Task: estimate the TPSS result for RuCo₂Ga (space group Fm3̄m) (on the lattice of FeCo2Ga).
Answer: calculated band gap E_g 0.00 eV

Task: estimate the HSE06 result for SrSbAs (space group P3m1) (on the lattice of BaSbAs) (remark: doubtful).
Answer: average Fermi velocity 5.039 10⁵ m/s

Q: What does MACE-MPA-0 (machine-learned potential) give for Ge₅Si₂C (space group Cmm2)?
A: The ΔE_f is 0.22 eV atom⁻¹.

Q: What does PBEsol give for YCu3Ge (space group P4mm) (on the lattice of YPt3Ge)?
A: The resistivity ρ at 300 K is 61.1 uOhm cm.